Calculated properties

- Fe_B in free-standing monolayer h-BN: HSE06 (remark: depends on the cell's size; a hybrid suits the metal reservoir poorly; a lower bound, as the guest's own compounds aren't counted; not checked against measurements) E<sub>f</sub> (q = 0, B-rich, μ_Fe = μ(bcc Fe)) 5.66 eV, E<sub>f</sub> (q = 0, N-rich, μ_Fe = μ(bcc Fe)) 2.99 eV
- adjacent carbon substituents on two sulfur sites of the same plane in free-standing monolayer 2H-WS<sub>2</sub>: rev-vdW-DF2 (remark: a lower bound, as the guest's own compounds aren't counted; not checked against measurements) E<sub>f</sub>(q=0) under W-rich conditions with graphite as the C reference 4.77 eV, E<sub>f</sub>(q=0) under S-rich conditions with graphite as the C reference 7.26 eV
- an adatom of Nb on free-standing monolayer 2H-WSe2: r²SCAN+rVV10 (remark: the same atoms are lower as another defect; not checked against measurements) neutral defect formation energy referenced to bcc Nb 5.05 eV
- free-standing BiOCl monolayer with an Au adatom: HSE06 (remark: depends on the cell's size; the same atoms are lower as another defect; not checked against measurements) formation energy for charge state q = 0, with μ_Au from face-centered cubic Au 2.67 eV
- Re atom at an interstitial site inside a suspended 2H-MoS<sub>2</sub> monolayer: rev-vdW-DF2 (remark: the same atoms are lower as another defect; not checked against measurements) E<sub>f</sub> (q = 0) vs. hcp Re 5.25 eV